First-principles data

| Compound | Space group | System | Theory | Remark | Result |
|---|---|---|---|---|---|
| ordered Mg0.25Cd0.5Zn0.25Te | Pm | - | PBEsol | - | lowest Γ-point phonon frequency excluding acoustic modes (imaginary reported as negative) 29.35 1/cm |
| Mg2H2GeO5 | Imm2 | - | MACE-MPA-0 (machine-learned potential) | - | formation energy -2.1 eV per atom |
| CaCdSn2 | P4/mmm | -1.2% biaxial strain in the (001) plane | PBE | - | mean density of states in a window of roughly ±0.2 eV centred on EF 0.421 states/eV per atom; E_strained − E_unstrained 1.703 meV per atom; direction-averaged in-plane stress σip (positive for tension) -0.851 GPa |
| K4ZnP2 | C2221 | - | HSE06@PBE | - | computed Eg (direct) 1.828 eV |
| Ge2ScGaTe5 | P3m1 | - | LDA | - | mean density of states in a window of roughly ±0.2 eV centred on EF 0.332 states/eV per atom |
| AlScTa2O8 | P2 | - | LDA | - | volume per atom 10 Å^3/atom |
| cubic BaBiO3 | Fm-3m | - | rev-vdW-DF2 | doubtful: it includes the strain energy of another functional's geometry | energy relative to the C2/m phase 31.21 meV per atom |
| Ni2OS | R-3m | - | PBE | - | largest atomic spin magnetic moment 0.847 μ_B |